1. La<sub>4</sub>O<sub>4</sub>S<sub>3</sub> (Amm2), absolute temperature 300 K: r2SCAN meta-GGA lattice thermal conductivity (a) 6.2 W/(m K), lattice thermal conductivity (b) 7.7 W/(m K), lattice thermal conductivity (c) 3.6 W/(m K)
2. La3BeSbS7 (P63), at 600 K: r2SCAN meta-GGA lattice thermal conductivity 0.72 W/(m K), isotopically pure lattice thermal conductivity 0.72 W/(m K), lattice thermal conductivity in 100 nm grains 0.64 W/(m K), lattice thermal diffusivity 0.43 mm²/s, isochoric heat capacity 1.68 MJ/(m³ K), heat capacity weighted anharmonic linewidth percent of frequency 5.4
3. Al<sub>2</sub>SiO<sub>5</sub> (Pnnm), absolute temperature 600 K: r2SCAN meta-GGA lattice thermal conductivity (a) 4.1 W/(m K), lattice thermal conductivity (b) 6.4 W/(m K), lattice thermal conductivity (c) 7.4 W/(m K)
4. Gd<sub>2</sub>SCl<sub>4</sub> (C2/c), absolute temperature 300 K: r2SCAN meta-GGA lattice thermal conductivity 1.1 W/(m K), isotopically pure lattice thermal conductivity 1.1 W/(m K), lattice thermal conductivity in 100 nm grains 0.89 W/(m K), lattice thermal diffusivity 0.66 mm²/s, isochoric heat capacity 1.64 MJ/(m³ K), heat capacity weighted anharmonic linewidth percent of frequency 3.9
5. MgMnTeO6 (P312), at 300 K: r2SCAN+U lattice thermal conductivity (a) 17 W/(m K), lattice thermal conductivity (b) 17 W/(m K), lattice thermal conductivity (c) 6.8 W/(m K)
6. MgZn<sub>2</sub>(AsO<sub>4</sub>)<sub>2</sub> (P2<sub>1</sub>/c), absolute temperature 600 K: r2SCAN meta-GGA lattice thermal conductivity 1.3 W/(m K), isotopically pure lattice thermal conductivity 1.3 W/(m K), lattice thermal conductivity in 100 nm grains 1.2 W/(m K), lattice thermal diffusivity 0.47 mm²/s, isochoric heat capacity 2.85 MJ/(m³ K), heat capacity weighted anharmonic linewidth percent of frequency 7.5
7. GaAl2P3 (Cc), at 600 K: r2SCAN meta-GGA lattice thermal conductivity (a) 17 W/(m K), lattice thermal conductivity (b) 16 W/(m K), lattice thermal conductivity (c) 17 W/(m K)
8. barium chromium oxide (BaCr<sub>2</sub>O<sub>4</sub>) (Pmmn), absolute temperature 300 K: r2SCAN+U lattice thermal conductivity (a) 18 W/(m K), lattice thermal conductivity (b) 7.7 W/(m K), lattice thermal conductivity (c) 20 W/(m K)